{"formula": "initially bare Ir(100), after adsorbing 27.2 O per nm²", "case": "1.18 nm² cell", "xc": "r2SCAN+rVV10", "remark": "a rebuilt layer, which a real surface needn't reach; this method missed its lab check on level shifts", "work function Φ [eV]": 5.75, "modification-induced work function change, ΔΦ [eV]": 0.02}
{"formula": "H2 on the GaN(0001) surface with 3/4 ML NH2 and 1/4 ML NH3 on the top Ga atoms", "case": "associative (non-dissociative) adsorption at 0.95 nm⁻²", "xc": "ωB97M-V//r2SCAN+rVV10", "remark": "not checked against measurements; the slab has an unscreened polarization field", "binding energy to the surface (negative if bound) [eV]": -0.06}
{"formula": "Hf0.5Zr0.5O2 in the orthorhombic Pbcn structure with 6.25% Sn substitution on the cation sublattice", "case": "epitaxial constraint: polar phase (001), biaxial strain 0%, orientation of lowest energy for this phase, 1 SQS, Hf15Zr15Sn2O64", "xc": "r2SCAN+rVV10", "ECN of O": 2.9, "average bond length of O [Å]": 2.098}
{"formula": "o-hafnium oxide", "sg": "Pca2_1", "case": "hafnium vacancy defect next to the hydrogen interstitial, charge -1, C1 symmetry, local vibrational mode: the 2nd highest of 3, a bend or wag of H across its bond to O", "xc": "PBEsol at r2SCAN's lattice", "ν_harm [cm-1]": 1017}
{"formula": "MgZnO2 (Pmc21) with 6.25% of the Zn sites occupied by Zr (1.3×10²¹ cm⁻³)", "case": "atomically ordered alloy, neutral dopants on a regular lattice, r2SCAN cell of the dopant-free crystal, SOC off", "xc": "r2SCAN", "remark": "not checked against measurements; the conduction band edge is ill-defined", "ΔE of the lowest split CBM level (doped minus undoped) [eV]": -0.386, "spectral weight of the lowest CBM-derived level [%]": 68, "doping-induced energy shift of the second level from the bottom of the split CB edge manifold [eV]": 1.015, "unfolding weight of the second CBM sublevel in order of increasing energy [%]": 25}
{"formula": "hydroxylated hexagonal La2O3(0001), with 10.0 OH per nm²", "case": "band of the symmetric Si-C stretch of CH3 bonded to Si (one mode per cell) at the reacting site after the step O-H* + SiMe3(NMe2) → O-SiMe3* + HNMe2, 1.2 nm² cell", "xc": "rev-vdW-DF2", "remark": "not checked against measurements; one of several forms of this termination; the product may have lower forms", "IIR per cell (E ⊥ surface) [km/mol]": 0.5}
{"formula": "theta-alumina", "case": "nitrogen atom occupying an oxygen lattice site, at the O site with 3 Al neighbors (average distance 1.83 Å), spin moment 1 μB in the +2 charge state and 0 μB in the +1 charge state, with the +1 charge state in a metastable structure", "xc": "r2SCAN", "remark": "this method missed its lab check", "(+2/+1) double donor level above the valence band [eV]": 0.76, "(+2/+1) double donor level below the conduction band [eV]": 4.81}
{"formula": "interstitial-type N defect near the boundary of a SiO2 layer on Si3N4", "case": "1.2 Å from interface 1 in a-SiO2, bonded to 1 N for q = +3 and to 3 Si for q = -3, EF at the VBM of a-Si3N4, relative to N2 molecules", "xc": "HSE06", "remark": "one site in one model; includes a wider rearrangement of the stack; the defect moves or rebonds away from this site; not converged with the cell's size; not checked against measurements", "E^f (q = -3) [eV]": 9.82}
{"formula": "rhodium aluminide", "sg": "Pm-3m", "case": "scandium atom occupying a rhodium lattice site", "xc": "r2SCAN", "remark": "not checked against measurements; may not be converged with the cell's size", "solution energy of Sc relative to bulk Sc and bulk Rh [eV]": 2.54}
{"formula": "bare MgO(100)", "case": "one impact of a neutral 25 eV H atom, incident along the normal, on a line that passes 1.09 Å from O at the top and 1.11 Å from Mg at the top, slab at 0 K, at the moment of the greatest force on the projectile", "xc": "PBEsol on r2SCAN geometries", "remark": "not checked against measurements; one trajectory, not a mean", "relative potential energy (reference: substrate at rest, projectile far from the surface) [eV]": 16.17}
{"formula": "bare Ni(111)", "case": "surface Ni atom (bonded to H and 9 Ni; level with the adsorbate-free surface's top heavy atom; one of 2 alike) beside reacted EtSH (split into C2H5S (on Ni) and H (on Ni)), coverage 1.20 per nm²", "xc": "r2SCAN+rVV10", "remark": "other products may be lower", "r(Ni-H) [Å]": 1.70, "smallest bond length d(Ni–Ni) [Å]": 2.40, "longest Ni-Ni bond distance [Å]": 2.48}
{"formula": "a-In-Ga-O (cation ratio In:Ga = 3:1)", "case": "O atom (bonded to 3 In; to 4 In without the defect; 2.70 Å from the defect) at an O vacancy holding one H (charge +1; as H on metal; the missing O was bonded to 3 In and 1 Ga; nearest metals In at 2.0 Å, In at 2.1 Å, Ga at 2.1 Å, In at 2.7 Å and Ga at 3.7 Å)", "xc": "r2SCAN", "remark": "not checked against measurements; a learned potential made the glass; without the cell's charged background, about 0.2 eV higher per unit of positive charge; with the core hole its sign may differ", "initial-state contribution to the O 1s binding energy shift from the average over O atoms in the defect-free film [eV]": -0.15, "initial-state oxygen 1s core-electron binding energy minus that of the same atom without the defect [eV]": 0.24}
{"formula": "amorphous SiO2 surface with Si-CH3 species at an areal density of 4.1 nm⁻²", "case": "C atom (bonded to 2 H, O and C; one of 4 alike) of intact adsorbed Hf(OEt)4, at a coverage of 0.34/nm²", "xc": "r2SCAN ΔSCF on r2SCAN+rVV10 geometries", "remark": "not checked against measurements; one small patch, and a learned potential made the glass", "core-level C 1s binding-energy shift (relative to C bonded to 2 H, O and C in gaseous Hf(OEt)4) [eV]": -0.93, "initial-state part of the C 1s shift (relative to C bonded to 2 H, O and C in gaseous Hf(OEt)4) [eV]": -0.26, "final-state (screening) part of the C 1s shift (relative to C bonded to 2 H, O and C in gaseous Hf(OEt)4) [eV]": -0.67}
{"formula": "Ga2O3 with an amorphous structure", "case": "O atom (neighbours Ga at 1.80 Å (which has 4 O), Ga at 1.87 Å (4 O), Ga at 2.13 Å (6 O)), no defects, quench #8, broadening = 1 eV, energy calibrated to expt. ZnO peak", "xc": "LAK with a full core hole on r2SCAN geometries", "remark": "such values missed their lab check; a learned potential made the glass", "rising-edge energy at 0.25 Mb in the O K-edge absorption spectrum [eV]": 531.77, "O K-edge XAS intensity-weighted average energy (IWAE, 528–548 eV) [eV]": 538.70, "energy of the 1st of 2 peaks in the oxygen K-edge X-ray absorption spectrum [eV]": 534.7, "O K-edge XAS peak position (peak 2 of 2) [eV]": 538.1}
{"formula": "amorphous In-Ga oxide (In:Ga = 1:1)", "case": "O atom (bonded to 2 In and 2 Ga; to 1 In and 2 Ga without the defect; 2.59 Å from the defect) at interstitial H (charge -1; as H on metal; nearest metals Ga at 1.6 Å, In at 2.0 Å, Ga at 2.7 Å, In at 2.7 Å and Ga at 3.3 Å)", "xc": "r2SCAN", "remark": "such values missed their lab check; a learned potential made the glass; usually not the lowest form at this charge", "NQCC C_Q for ¹⁷O [MHz]": -2.01, "asymmetry parameter η of the electric field gradient tensor": 0.50}
{"formula": "WC", "sg": "P-6m2", "case": "WC-type structure, in biaxial tension in (0001), equal strains in the plane, free along its normal", "xc": "RPBE", "remark": "past the first instability in r2SCAN", "mean in-plane Cauchy stress at a biaxial strain of 16% [GPa]": 64.6, "mean in-plane Cauchy stress at a biaxial strain of 18% [GPa]": 65.7, "mean in-plane Cauchy stress at a biaxial strain of 20% [GPa]": 65.5, "mean in-plane Cauchy stress at a biaxial strain of 22% [GPa]": 62.9}
{"formula": "conversion of surface-bound Rh(N,N′-dimethylacetamidinato)(CO)2 into Rh(CH3NC(CH3)NCH2)(CO)2* and an adsorbed H atom on a (111) rhodium surface with a coadsorbed CO layer of 7.6 per nm²", "case": "1.57 nm² cell, Me-amd: N,N'-dimethylacetamidinate", "xc": "RPBE//rev-vdW-DF2", "remark": "any barrier to entering the layer is left out; the top lies below the separated reactants or products", "Ea,app (from the gas-phase reactant) [eV]": 1.25}
{"formula": "aqueous cleavage of the Si-Si bond of SiH-Si at a corner of a ten-atom cage cut from silicon and capped with H, as on a (111) face (a cluster model of silicon) by acid hydrolysis with H3O⁺", "case": "direct mechanism with no adduct intermediate, 3 additional explicit waters, etchant concentration 1 mol/L", "xc": "ωB97M-V/SMD//B3LYP-D4", "remark": "this method missed its lab check; probably too high, as the hydronium must stay beside the bond", "Gibbs energy change ΔG for forming the prereaction complex from the separated reactants at 25 °C [kJ mol⁻¹]": 33.8, "relative free energy of the transition state with respect to the separated reactants, Si-O forms, Si-Si breaks and H transfers, 25 °C [kJ mol⁻¹]": 194.2, "ΔGPC relative to isolated reactants (T = 25 °C) [kJ mol⁻¹]": 6.1}
{"formula": "amorphous In-Ga-Zn oxide (In:Ga:Zn = 1:1:2)", "case": "O atom (neighbours Ga at 1.94 Å (which has 4 O), In at 2.10 Å (5 O), In at 2.16 Å (6 O); 1.68 Å from the defect) at an O vacancy (charge +2; the missing O was bonded to 4 In; nearest metals In at 2.3 Å, In at 2.4 Å, In at 2.4 Å, Zn at 2.8 Å and In at 3.3 Å)", "xc": "r2SCAN", "remark": "not checked against measurements; a learned potential made the glass; includes a lasting rearrangement of the glass; without the cell's charged background, about 0.2 eV higher per unit of positive charge; with the core hole its sign may differ", "initial-state contribution to the O 1s binding energy shift from the average over O atoms in the defect-free film [eV]": 0.04, "initial-state oxygen 1s core-electron binding energy minus that of the same atom without the defect [eV]": 0.29}
{"formula": "a-Ga-Zn-O (cation ratio Ga:Zn = 5:1)", "case": "O atom (bonded to 3 Ga and 1 Zn; to 2 Ga and 2 Zn without the defect; 3.73 Å from the defect) at interstitial H (charge -1; as a hydroxyl; nearest metals Ga at 2.3 Å, Ga at 2.4 Å, Ga at 2.6 Å, Ga at 2.7 Å and Zn at 3.1 Å)", "xc": "LAK on r2SCAN geometries", "remark": "such values missed their lab check; a learned potential made the glass; metals trap two of the electrons", "NQCC C_Q for ¹⁷O [MHz]": -3.66}
{"formula": "gaseous As(OH)3", "case": "name: trihydroxyarsine", "xc": "binary-encounter-Bethe (BEB) theory on G0W0 levels//ωB97X-D3(BJ)", "remark": "not checked against measurements", "electron-impact total ionization cross section (TICS) at 100 eV [Å²]": 9.30, "electron-impact total ionization cross section (TICS) at 200 eV [Å²]": 7.78, "electron-impact total ionization cross section (TICS) at 500 eV [Å²]": 4.77, "electron-impact total ionization cross section (TICS) at 1000 eV [Å²]": 2.94}
{"formula": "the gas-phase oxidative addition RuH2(PF3)3 + SiH2Cl2 → RuH2(SiH2Cl)Cl(PF3)3", "xc": "PW6B95-D3(BJ)//ωB97X-D3(BJ)", "remark": "the same calculation in ωB97M-V missed its lab check on activation energies", "ΔH‡(298 K) relative to separated reactants on the singlet surface [kJ mol⁻¹]": -29.3}
{"formula": "GaSb (F-43m) with 6.25% of the Ga atoms replaced by Si (1.1×10²¹ cm⁻³)", "case": "periodic dopant array, charge state q = 0, cell fixed to the undoped r2SCAN+rVV10 lattice, no SOC", "xc": "LAK on r2SCAN geometries", "remark": "the same calculation in HSE06 missed its lab check", "theoretical host band gap change from the same number of free electrons alone (jellium countercharge, no dopant atoms) [eV]": -0.008}
{"formula": "one Sc atom on a free-standing octahedral (1T) PtSe2 monolayer missing one Se atom from the upper face and a nearest Se atom from the lower face", "xc": "HSE06+rVV10 on r2SCAN+rVV10 geometries", "remark": "the same calculation in r2SCAN+rVV10 missed its lab check; a lower state that displaces an atom of the sheet isn't counted", "E_bind at the most favourable binding site, free-atom reference, positive when bound [eV]": 6.60, "ΔE_min (ref. adatom on pristine sheet) [eV]": -2.33}
{"formula": "cubic yttrium oxide", "sg": "Ia-3", "case": "aluminum atom occupying an yttrium lattice site next to an oxygen vacancy defect, ground-state structure at each charge state q", "xc": "r2SCAN", "remark": "not checked against measurements", "min eig(Pij), elastic dipole tensor, q = +2, EF − E_VBM = 0 (positive for expansion) [eV]": -17.8, "middle of the three eigenvalues of the elastic dipole P, charge state q = +2, Fermi level pinned at the VBM, P > 0 for expansion [eV]": -8.4, "elastic dipole tensor, max. principal value (q = +2, EF at VBM, > 0 for expansion) [eV]": -7.7}
{"formula": "amorphous In-Ga-Zn oxide (In:Ga:Zn = 2:1:2)", "case": "O atom (neighbours Zn at 1.96 Å (which has 4 O), Zn at 2.09 Å (4 O), In at 2.18 Å (5 O), In at 2.20 Å (5 O)), defect-free, quenched sample 5", "xc": "r2SCAN ΔSCF", "remark": "not checked against measurements; a learned potential made the glass", "O 1s binding energy relative to the average for oxygen in the defect-free film [eV]": -0.20}
{"formula": "amorphous multicomponent oxide with In, Ga and Zn cations in a mole ratio of 4:1:1", "case": "In atom (neighbours O at 2.05, 2.15, 2.33, 2.40 and 2.52 Å; H at 1.77 Å; nearest metal Zn at 3.18 Å; 1.77 Å from the defect) at an O vacancy holding one H (charge -1; as H on metal; the missing O was bonded to 2 In, 1 Ga and 1 Zn; nearest metals Zn at 2.0 Å, In at 2.2 Å, In at 2.3 Å, Ga at 2.5 Å and Ga at 3.3 Å)", "xc": "LAK on r2SCAN geometries", "remark": "such values missed their lab check, which had only other elements; a learned potential made the glass; it may ionize in a larger cell; metals trap two of the electrons, and in HSE06 such forms are almost never as stable as charge +1", "C_Q (e²qQ/h) of ¹¹⁵In [MHz]": -453, "asymmetry parameter η of the electric field gradient tensor": 0.35}
{"formula": "dinickel silicide", "sg": "Pnma", "case": "free-standing (001) slab, 1.75 nm thick,, 30-atomic-layer slab, both surfaces Ni-terminated, unrelaxed spacing of 0.64 Å to the subsurface Si layer, T = 300 K, transport along [010]", "xc": "RPBE on rescaled r2SCAN geometries", "remark": "not checked against measurements", "ballistic-limit G/W [G₀/nm]": 12.3, "area-normalized ballistic conductance [×10¹⁵ S/m²]": 0.534, "specific ballistic conductance (G/A) divided by its bulk value": 0.828, "σ/σ_bulk (same constant τ)": 0.666}
{"formula": "hydroxylated monoclinic ZrO2 (-111) facet with 4.5 μ-OH groups per nm²", "case": "N atom (bonded to 2 C and Si) of intact adsorbed SiH(NMe2)3, at a coverage of 0.75/nm²", "xc": "r2SCAN ΔSCF on r2SCAN+rVV10 geometries", "remark": "not checked against measurements; a bond of the surface opens", "N 1s core-level shift (CLS) referenced to N with 2 C and one Si as bonded neighbors in the free tris(dimethylamino)silane (3DMAS) molecule [eV]": 0.07, "initial-state component of the N 1s chemical shift with respect to N with one Si and 2 C neighbours in tris(dimethylamino)silane vapour [eV]": 0.94, "final-state effect in the N 1s core-level binding energy shift with respect to N coordinated to 2 C and Si in gas-phase 3DMAS [eV]": -0.87}
{"formula": "anatase-type TiO2–ZrO2 superlattice with (001) stacking", "case": "5 + 1 cation monolayers per repeat, stress-free, C2, a ≤ b along the ideal anatase cell", "xc": "PBEsol on r2SCAN+rVV10 geometries", "remark": "this method missed its lab check", "optical dielectric constant along the a axis": 6.46, "high-frequency dielectric constant along b": 6.46, "clamped-ion dielectric constant in the c direction": 5.81}
{"formula": "Ge vacancy near the interface of pseudomorphic Ge on Si(001)", "case": "Ge side of interface 1, 8.0 Å in, site bound to 4 Ge", "xc": "HISS", "remark": "one site in one model; the same calculation in HSE06 missed its lab check", "ε(0/-1) − E_VBM, Ge [eV]": 0.22, "ε(-1/-2) − E_VBM, Ge [eV]": 0.49}
{"formula": "single-layer α-In2Se3-structured In2Se2Te with atomic planes Se/In/Te/In/Se from the bottom up", "case": "homogeneous polarization reversal with the lattice held fixed", "xc": "HSE06 on r2SCAN+rVV10 geometries", "remark": "not checked against measurements; rough at this method's coarser settings; not at this method's own saddle", "energy barrier for polarization switching [meV per 5-atom cell]": 20.68}